Simulation summary

CoGeTe (Pbca), (001) surface, 16.5 Å film
functional: HSE06 hybrid DFT
surface energy: 0.82 J/m²

CuInTe2 (I-42d), Ag substituting for Cu, 1 in 8
functional: r2SCAN meta-GGA
lattice constant a: 6.266 Å
lattice constant c: 12.54 Å
mean distance from the doped site to its 4 nearest neighbours: 2.762 Å
change in volume per atom: 1.482 %

La$_3$CuO$_6$ (Cmc2$_1$)
functional: r2SCAN meta-GGA
largest spin moment on one atom: 0.890 μB

CaMg$_5$Cu$_2$ (Immm), (010) slab, 12.3 Å thick film
functional: HSEsol
calculated band gap: 0.00 eV

IrCoGe$_2$Si$_2$ (C2/m)
functional: DFT (PBEsol)
lattice constant a: 6.771 Å
lattice constant b: 3.931 Å
lattice constant c: 7.064 Å
density: 8.431 g/cm³
mean distance to the nearest neighbour: 2.361 Å
mean distance from Co to its 8 nearest neighbours: 2.361 Å

LaRu$_2$Sb$_2$, film, in (101) orientation,, thickness ≈ 8 Å, indices referred to the ordered cell, As substituted for the outermost Sb
functional: r2SCAN meta-GGA
density of states within about 0.2 eV of the Fermi level: 0.461 states/eV per atom
spin polarisation near the Fermi level: -12.13 %
largest spin moment on one atom: 0.638 μB

MgMnP (P4/nmm), (100) slab, 9.3 Å thick film
functional: HSE06 hybrid DFT
remark: doubtful: it includes the strain energy of another functional's geometry
surface energy: 0.82 J/m²

Rh$_4$ZnGe$_2$ (P4/mmm), substitutional In on the Zn site (In$_{\mathrm{Zn}}$), 1 of 4 replaced
functional: r2SCAN+rVV10
remark: doubtful: it includes the strain energy of another functional's geometry
substitution energy: 1.06 eV